Simulation summary

Q: What does r2SCAN+rVV10 give for a neutral vacant Sb site in As3 Cd2 Sb1 Sn2 [#5] (in the antimony-rich limit)?
A: The formation energy without structural relaxation is 2.33 eV.

Task: estimate the r²SCAN result for an O self-interstitial in hexagonal lanthanum sesquioxide.
Answer: metastable ε(+/0) − E_v -0.03 eV, metastable acceptor ionization energy (0/−) 1.86 eV and metastable ε(−/2−) − E_v 1.01 eV

Task: estimate the HSE06 result for the (21-34) surface of KTlO2 [R-3m] (ending in KTlO2 over KTlO2, from the bulk band edges).
Answer: IP 5.27 eV

Task: estimate the r²SCAN result for Mg2 S2 Se1 Zn1 [#36].
Answer: energy above the ground-state hull 36 meV atom⁻¹, cohesive energy (E_coh) 3.59 eV/atom and ρ 3.13 g/cm³